Simulation summary

Q: What does HSE06 hybrid DFT give for ZrHfNbN$_{3}$ [P3m1] (-2.25% biaxial strain in the (0001) plane, other dimensions held)?
A: The min. optical phonon freq. at Γ (imag. as negative) is 136.0 cm⁻¹.

Task: estimate the DFT-LDA result for TiPdNiGa [F-43m].
Answer: E$_{f}$ -0.61 eV per atom

Task: estimate the DFT-LDA result for PbCdSTe [R3m].
Answer: hole conductivity effective mass (directional harmonic mean) 0.434 m_e, isotropic shear modulus μ (Hill approximation) 10.54 GPa, Young's modulus E in the Hill approximation 28.40 GPa, second-order elastic constant C$_{11}$ 68.92 GPa and second-order elastic constant C$_{12}$ 51.71 GPa

Task: estimate the HSE06 hybrid DFT result for Ni$_{2}$Ge [P6$_{3}$/mmc] (+1% biaxial strain in the (11-20) plane, other dimensions held) (remark: without LO-TO splitting).
Answer: top zone-centre optical mode 290 cm⁻¹

Task: estimate the vdW-DF3-opt2 result for Na$_{2}$N$_{2}$Cl [C2/m].
Answer: average DOS within approximately ±0.4 eV of the Fermi level 0.421 states/eV per atom

Q: What does HSE06 hybrid DFT give for SnGe$_{3}$Si$_{6}$ [I-4m2]?
A: The average volume per atom is 22.2 Å³/atom.

Task: estimate the r2SCAN meta-GGA result for GeSiC2 [R3m] (+1% uniaxial strain along [0001]).
Answer: lattice parameter along the a axis 3.151 Å, cell length c 16.33 Å, crystallographic density D$_{x}$ 4.424 g/cc, average nearest-neighbor distance ⟨d$_{NN}$⟩ 1.778 Å, minimum first-shell coordination distance d$_{min}$ of Ge 1.970 Å and largest Ge–ligand distance in the first coordination shell 1.970 Å

Task: estimate the r2SCAN meta-GGA result for Cd$_{5}$S$_{2}$Te$_{3}$ [I-4m2].
Answer: E$_{f}$ -0.64 eV per atom